Calculations on monoclinic ordered BaSe₀.₄S₀.₄Te₀.₂ in #8 with LDA (remark: doubtful: it includes the strain energy of another functional's geometry) yield a ΔE_mix vs. I4/m Ba₅Se₄Te and I4/m Ba₅S₄Te of 3.831 meV per atom.
With LDA, we obtain for Ba5Se3STe in Cm (remark: doubtful: it includes the strain energy of another functional's geometry) a ΔE_mix vs. I4/m Ba₅Se₄Te and I4/m Ba₅S₄Te of 2.877 meV per atom.